Computed values

Crystal	Symmetry	Theory	Remark	Result
Ti2CAs	R3m	PBEsol	doubtful	Drude plasma energy (along c) 5.106 eV; resistivity times mean free path, ρλ (along c) 8.668 10⁻¹⁶ Ω m²
PtNiCuAl$_3$	P4mm	r2SCAN+rVV10	doubtful	Drude plasma energy (along c) 5.099 eV
Zr$_5$Cd	P4/mmm	PBEsol	doubtful	Drude plasma energy (along c) 3.311 eV
ordered ZrAs$_{0.5}$P$_{0.5}$	R3m	PBEsol	doubtful	Drude plasma energy (along c) 1.175 eV; resistivity times mean free path, ρλ (along c) 121.1 10⁻¹⁶ Ω m²
Mg$_2$PtAg	Cmmm	PBEsol	doubtful: it relaxed to a cell whose proportions differ from the given one's by over 8%	Drude plasma energy (along c) 5.296 eV; resistivity times mean free path, ρλ (mean over directions) 10.46 10⁻¹⁶ Ω m²; resistivity times mean free path, ρλ (in the basal plane) 8.993 10⁻¹⁶ Ω m²; resistivity times mean free path, ρλ (along c) 15.56 10⁻¹⁶ Ω m²; Poisson's ratio (Hill average) 0.364; longitudinal speed of sound in a polycrystal 3.991 km/s
Zr$_2$TiC$_3$	I4/mmm	r2SCAN	doubtful	Drude plasma energy (along c) 2.974 eV
Sr$_2$NiCuSb$_2$	P$\bar{6}$m2	r2SCAN	doubtful	Drude plasma energy (along c) 0.547 eV; resistivity times mean free path, ρλ (along c) 200.0 10⁻¹⁶ Ω m²
Pt$_5$Al	P4/mmm	PBEsol	doubtful	Drude plasma energy (along c) 4.579 eV